| Crystal | Space group | Method | Remark | Result |
|---|---|---|---|---|
| Cd₅SeS₂Te₂ | Cm, No. 8 | r2SCAN | - | hole eff. mass (directional harmonic avg.) 0.453 m_0; mixing energy relative to Cd₅S₃Te₂ and Cd₅Se₃Te₂ in the Imm2 structure 1.682 meV/atom |
| strontium lead zirconium fluoride (SrPb₂Zr₃F₁₈) | Immm, No. 71 | PBEsol | doubtful | hole eff. mass (directional harmonic avg.) 1.081 m_0 |
| barium zirconium manganese oxide (Ba₂ZrMnO₆) | Fm3̄m, No. 225 | mBJ | not the ground state; doubtful | hole eff. mass (directional harmonic avg.) 1.337 m_0 |
| CdAl₄AsP₃S | Pm, No. 6 | PBEsol | - | hole eff. mass (directional harmonic avg.) 0.389 m_0; 50th-percentile optical transition energy 4.670 eV; mixing energy relative to CdAl₄P₄S and CdAl₄As₄S in the R3m structure 2.279 meV/atom |